Computed values

Calculations on Au2ThF8 [P-1] with HSE06 yield a calculated energy band gap of 3.2 eV.
With r2SCAN, we obtain for Ba2MnTe3 [Pnma] a shear elastic modulus of 17 GPa and an elastic modulus of 44 GPa.
With r2SCAN, we obtain for Fe4Ni3 [I4/mmm] a volume of 11 Å³ per atom.
Calculations on the Ta2NbB2 (211) surface [P4/mbm] with r2SCAN yield an E_vac − EF of 4.0 eV.
With r2SCAN, we obtain for La6BO6N3 [Cmc2_1] a ρ_calc of 6.47 g/cm^3, an energy above the lowest-energy combination of other phases of -20 meV atom⁻¹ and a cohesive energy Ec of 6.74 eV atom⁻¹. In experiments on La6BO6N3 (orthorhombic, Cmcm), the density is 6.437 g/cm³ (calculated from X-ray cell).
Calculations on YFe5B2 [Immm] with r2SCAN yield a spectral width of the hyperbolic region of 0.00 eV, a metric chroma (C*) of 1, a CIELAB L* of 79, an a* (redness/greenness) of 1, a color coordinate b* of 0.0 and a smallest principal value of ħω_p of 3.71 eV.
With r2SCAN, we obtain for PdAu2Ga3 [Pmc2_1] a shear elastic modulus of 38 GPa and an elastic modulus of 103 GPa.
With r²SCAN+D4, we obtain for Bi2SbTe3 [P-3m1] a proportion of heat-carrying phonon scattering due to four-phonon interactions in an r2SCAN BTE calculation at 300 K of 12.9 % and a phonon mean-free-path at a normalised accumulated thermal conductivity of 0.5 at 300 K (Peierls–Boltzmann equation, r²SCAN) of 15.0 nm.